Computed values

[r2SCAN] α-TeO2, Li(i) (remark: this charge state isn't settled): QTAIM charge of the Li atom with the defect in the -1 charge state = 0.89 e
[r2SCAN] HfO2 [Pca2_1, orthorhombic], Li(i) (remark: this charge state isn't settled): QTAIM charge of the Li atom with the defect in the -1 charge state = 0.86 e
[r2SCAN] cubic Y2O3 [Ia-3, cubic], Li(Y), on the 8a site with 6 O neighbours at a mean 2.28 Å (remark: this charge state isn't settled): QTAIM charge of the Li atom with the defect in the +2 charge state = 0.89 e, QTAIM charge of the Li atom with the defect in the +1 charge state = 0.90 e, QTAIM charge of the Li atom with the defect in the -2 charge state = 0.92 e
[r2SCAN] wurtzite BeO [P6_3mc, hexagonal], Li(i): QTAIM charge of the Li atom with the defect in the +1 charge state = 0.85 e
[r2SCAN] wurtzite AlN, Li(Al): QTAIM charge of the Li atom with the defect in the +4 charge state = 0.87 e, QTAIM charge of the Li atom with the defect in the -2 charge state = 0.87 e
[r2SCAN] alpha-Si3N4, Li(Si), on the 6c site with 4 N neighbours at a mean 1.74 Å (remark: this charge state isn't settled): QTAIM charge of the Li atom with the defect in the +3 charge state = 0.91 e, QTAIM charge of the Li atom with the defect in the +2 charge state = 0.89 e, QTAIM charge of the Li atom with the defect in the 0 charge state = 0.89 e, QTAIM charge of the Li atom with the defect in the -1 charge state = 0.88 e, QTAIM charge of the Li atom with the defect in the -3 charge state = 0.87 e
[r²SCAN+rVV10] α-SnO, Li(Sn): QTAIM charge of the Li atom with the defect in the -1 charge state = 0.90 e
[r²SCAN+rVV10] 2H-WSe2 [P6_3/mmc, hexagonal], Li(i): QTAIM charge of the Li atom with the defect in the +1 charge state = 0.89 e
[r2SCAN] zinc-blende Ge0.5Si0.5, Li(Si): QTAIM charge of the Li atom with the defect in the 0 charge state = 0.84 e, QTAIM charge of the Li atom with the defect in the -2 charge state = 0.81 e
[r²SCAN+rVV10] 2H-WS2, Li(W): QTAIM charge of the Li atom with the defect in the 0 charge state = 0.87 e
[r²SCAN+rVV10] LiF (100) surface, top Li atom (originally bonded to 5 F) carrying 1 Me2amd (the surface has 1 F fewer; Me2amd = N,N'-dimethylacetamidinate), 1.18 nm² cell: Bader partial charge on the lithium atom = 0.91 e, net Bader charge of all ligands = -0.89 e, Li atom outward displacement = 0.28 Å, minimum Li-surface bond length = 1.92 Å, number of remaining Li–surface bonds = 4
[HSE06] in-layer Li interstitial defect in free-standing ML 2H-MoTe2 (remark: the same atoms are lower as another defect; such sites, shapes and spins missed their lab check): Bader partial charge on the Li atom, cell charge -1 = 0.80 e, shortest Li–Mo bond length, charge state -2 = 2.38 Å, Bader partial charge on the Li atom, cell charge -2 = 0.80 e
[r²SCAN+rVV10] alpha-GeTe [R3m], interstitial Li: QTAIM charge of the Li atom with the defect in the +1 charge state = 0.87 e
[r²SCAN+rVV10] 2H-MoS2 [P6_3/mmc, hexagonal], Li(i): QTAIM charge of the Li atom with the defect in the +1 charge state = 0.89 e
[r2SCAN] wurtzite ZnO, Li(i): QTAIM charge of the Li atom with the defect in the +1 charge state = 0.88 e
[r2SCAN] 4H-SiC [P6_3mc, hexagonal], Li(i): QTAIM charge of the Li atom with the defect in the +1 charge state = 0.81 e
[r2SCAN] rutile SnO2 [P42/mnm], interstitial Li: QTAIM charge of the Li atom with the defect in the +1 charge state = 0.87 e
[r2SCAN] bixbyite In2O3 [Ia-3, cubic], Li(i): QTAIM charge of the Li atom with the defect in the +1 charge state = 0.87 e
[r2SCAN] C [Fd-3m], Li on C's site (remark: this charge state isn't settled): QTAIM charge of the Li atom with the defect in the 0 charge state = 0.80 e, QTAIM charge of the Li atom with the defect in the -1 charge state = 0.78 e